Simulation summary

crystal	theory	remark	density d [g/cm³]
amorphous As–Sb–Te–Se (12 at.% As, 31 at.% Sb, 5 at.% Te and 52 at.% Se)	r²SCAN+rVV10	a learned potential made the glass	5.11
amorphous Zn79Sn21 oxide	r²SCAN+rVV10	a learned potential made the glass	5.86
amorphous HfTeOx (Hf:Te = 42:58)	r²SCAN+rVV10	a learned potential made the glass	6.58
amorphous Co–W–B (61 at.% Co, 5 at.% W and 34 at.% B)	r2SCAN	a learned potential made the glass	8.87